Computed values

compound & case & theory & remark & net spin on the atom (in its Voronoi cell) [electrons] \\
\hline
m-HfO$_{2}$ & pair made of a hafnium vacancy and substitutional tungsten on the hafnium site, charge -1, spin 1/2, about C1 symmetry, nucleus: W with 7 O at 1.75 to 2.30 Å, part of the defect, 3.67 Å from the atom with the most spin & PBEsol on HSE06 geometries & this charge is never the stable one & 0.000 \\